{"compound": "Ge6Mo7Si10V", "space_group": "No. 51", "method": "r2SCAN", "formation energy per atom [eV per atom]": -0.3}
{"compound": "CrO4Pd", "space_group": "No. 31", "method": "r2SCAN", "formation energy per atom [eV per atom]": -1.3}